Computed values

With HSE03, we obtain for PuCu₂Si₂ (space group I4/mmm, #139) (remark: not the ground state) a density of states within about 0.4 eV of the Fermi level of 0.220 states/eV per atom, a spin polarisation near the Fermi level of 6.73 % and a largest spin moment on one atom of 4.752 μB.

Calculations on Fe4CoPtNi2 (space group Pmm2) with DFT (PBEsol) yield a density of states within about 0.4 eV of the Fermi level of 1.043 states/eV per atom, a spin polarisation near the Fermi level of -21.97 % and a largest spin moment on one atom of 2.674 μB.

Calculations on L12 VPd₃ with mBEEF yield a density of states within about 0.4 eV of the Fermi level of 1.083 states/eV per atom, a spin polarisation near the Fermi level of 67.32 % and a largest spin moment on one atom of 1.749 μB.

With HSE06 hybrid DFT, we obtain for a neutral La-on-Sr antisite in Sr3LaFe4O12 (space group Im-3m) (40-atom cell) a density of states within about 0.4 eV of the Fermi level of 0.080 states/eV per atom, a net spin moment of the cell of 35 μB and a largest spin moment on one atom of 3.821 μB.

With r2SCAN meta-GGA, we obtain for Sc₄BiTe₃ (space group Cmmm, #65) a density of states within about 0.4 eV of the Fermi level of 0.695 states/eV per atom.

Calculations on Pd replacing Au (next to 7 Au and 3 In) in Au₇In₃ (space group P-3c1, #165) (1 of 42 replaced) with vdW-DF3-opt2 yield a density of states within about 0.4 eV of the Fermi level of 0.258 states/eV per atom.

With DFT (PBEsol), we obtain for Zn replacing Cu in La₃Cu₄Al₄ (space group I-42m, #121) (1 of 12 replaced) a density of states within about 0.4 eV of the Fermi level of 0.549 states/eV per atom.

With OFR2, we obtain for Sb replacing Sn in Fe₆SnSi (space group P4/mmm, #123) (1 of 4 replaced) a density of states within about 0.4 eV of the Fermi level of 0.792 states/eV per atom, a spin polarisation near the Fermi level of -21.88 %, a net spin moment of the cell of 46.26 μB and a largest spin moment on one atom of 2.643 μB.

With vdW-DF3-opt1, we obtain for Ca₃RhSn₃ (space group C2/m, #12) a density of states within about 0.4 eV of the Fermi level of 0.471 states/eV per atom.

Calculations on a neutral Zn interstitial in SrZn3Sb3 (space group R-3) (28-atom cell) with HSE06 hybrid DFT yield a density of states within about 0.4 eV of the Fermi level of 0.200 states/eV per atom.

With HISS, we obtain for Ni₅Si₃ (space group P6₃/mcm, #193) a density of states within about 0.4 eV of the Fermi level of 0.230 states/eV per atom.

Calculations on Cs2Cd2AsBi (space group P4mm) with DFT (PBEsol) yield a density of states within about 0.4 eV of the Fermi level of 0.099 states/eV per atom.

Calculations on HfTiCu₃ (space group P4/nmm, #129) with OFR2 yield a density of states within about 0.4 eV of the Fermi level of 0.484 states/eV per atom.

Calculations on a neutral He interstitial in Ba₅Ag₃ (space group Fmmm, #69) (calculated in a cell of 32 atoms) with r2SCAN+D4 yield a density of states within about 0.4 eV of the Fermi level of 0.959 states/eV per atom.

Calculations on Ca₃LaAu₄ (space group Im-3m, #229) with WC yield a density of states within about 0.4 eV of the Fermi level of 0.672 states/eV per atom.

Calculations on WVO4 (space group P-421m) with rMS-RPBEl yield a density of states within about 0.4 eV of the Fermi level of 0.388 states/eV per atom.

Calculations on a neutral vacant Pt site (site 1 of 4) in YPt₉Ga₂ (space group P4/mmm, #123) (calculated in a cell of 24 atoms) with DFT (PBEsol) yield a density of states within about 0.4 eV of the Fermi level of 0.552 states/eV per atom.

With HSE06 hybrid DFT, we obtain for Cl replacing C (site 3 of 4) in Ta₅Nb₂C₇ (space group R-3m, #166) (dopant: Cl, 4.76%) a density of states within about 0.4 eV of the Fermi level of 0.263 states/eV per atom.

With rev-vdW-DF2, we obtain for Nb₂WMoSe₈ (space group P-6m2, #187) a density of states within about 0.4 eV of the Fermi level of 0.418 states/eV per atom.

With v2-sregTM, we obtain for δ′-NbN (space group P63/mmc) a density of states within about 0.4 eV of the Fermi level of 0.313 states/eV per atom.

With HSE06 hybrid DFT, we obtain for Sc₆P₃As₂Sb (space group C2/m, #12) a density of states within about 0.4 eV of the Fermi level of 0.102 states/eV per atom.

Calculations on Cu replacing Ir in MgIrGe (space group P4/nmm, #129) (1 of 8 replaced) with DFT (PBEsol) yield a density of states within about 0.4 eV of the Fermi level of 0.436 states/eV per atom.

With r2SCAN meta-GGA, we obtain for the neutral Ca self-interstitial in Cs₄CaF₅ (space group I4/m, #87) (calculated in a cell of 30 atoms) a density of states within about 0.4 eV of the Fermi level of 0.192 states/eV per atom.

Calculations on Au₁₂Ag₃Cu (space group P4/mmm, #123) with BEEF-vdW yield a density of states within about 0.4 eV of the Fermi level of 0.286 states/eV per atom.